DFT results

amorphous GaZnO_x (Ga/Zn = 1/2), Ga atom (bonded to 4 O; 3.67 Å from the defect) (the higher in coupling of 2 such) at an O vacancy holding one H (charge -1; as H on metal; the missing O was bonded to 2 Ga and 2 Zn; nearest metals Ga at 1.8 Å, Zn at 2.6 Å, Zn at 2.8 Å, Zn at 3.3 Å and Zn at 3.4 Å) / LAK on r2SCAN geometries (remark: such values missed their lab check; a learned potential made the glass; metals trap two of the electrons, and in HSE06 such forms are almost never as stable as charge +1; includes a lasting rearrangement of the glass) / quadrupole interaction constant C_Q of the ⁷¹Ga nucleus: 21.6 MHz
amorphous form of Ga₂O₃, Ga atom (bonded to 5 O; to 4 O without the defect; 3.88 Å from the defect) at an O vacancy (charge +2; the missing O was bonded to 3 Ga; nearest metals Ga at 2.1 Å, Ga at 2.4 Å, Ga at 3.0 Å, Ga at 3.2 Å and Ga at 3.5 Å) / DFT (r2SCAN) (remark: such values missed their lab check; a learned potential made the glass; the structure isn't a minimum in HSE06; includes a lasting rearrangement of the glass) / quadrupole interaction constant C_Q of the ⁷¹Ga nucleus: 16.8 MHz / asymmetry parameter η of the electric field gradient tensor: 0.26